Computed values

At the HSE06 hybrid DFT level, Sn on Hf's site next to interstitial Cu in monoclinic HfO2 (P21/c) (charge 0, spin 1/2, about C1 symmetry, nucleus: Hf with 7 O at 2.02 to 2.26 Å, 3.91 Å from the atom with the most spin) (remark: hardly checked against measurements for such a metal; this charge is never the stable one; the isotropic part lacks core polarization) shows a ¹⁷⁷Hf isotropic hyperfine parameter a_iso of 7.63 MHz and a ¹⁷⁷Hf anisotropic hyperfine parameter b (A∥ = a + 2b) of 0.87 MHz.